First-principles data

Q: What does r²SCAN give for CsRbCaH4 (I4mm)?
A: The calculated bandgap energy is 3.56 eV.

Q: What does HSE06 give for Ge2Sb2O (Cmc2_1)?
A: The calculated bandgap energy is 0.49 eV.

Q: What does DD-RSH-CAM give for ordered Cd0.25Zn0.75Te0.5S0.5 (Amm2)?
A: The calculated bandgap energy is 1.76 eV.

Q: What does HSE06 give for Co2AgAl (P3m1)?
A: The calculated bandgap energy is 0.00 eV.

Q: What does AM05 give for BaSrCrTaO6 (F-43m) (at 2 GPa) (remark: not the ground state)?
A: The calculated bandgap energy is 0.71 eV.

Q: What does LDA (VWN) give for KLiSe (P4/nmm)?
A: The calculated bandgap energy is 2.45 eV.

Task: estimate the HSE06 result for TiNbWAl (P4mm).
Answer: calculated bandgap energy 0.00 eV

Q: What does HSEsol give for Y2ScPt6Pd3 (C2/m)?
A: The calculated bandgap energy is 0.00 eV.

Q: What does MS0 give for LaRh2Si2N (I4/mmm)?
A: The calculated bandgap energy is 0.00 eV.

Q: What does LDA give for In6PSb2As3 (C2)?
A: The calculated bandgap energy is 0.00 eV.

Task: estimate the HISS result for Co2HfSi2 (I4/mmm) (-2% biaxial strain in the (110) plane).
Answer: calculated bandgap energy 0.00 eV

Task: estimate the rev-vdW-DF2 result for SrPtGe3 (I4mm) (at 5 GPa).
Answer: calculated bandgap energy 0.00 eV
In experiments on SrPtGe3 (BaNiSn3 type, I4mm) at ambient pressure, the band gap is 0 eV (a metal, no gap).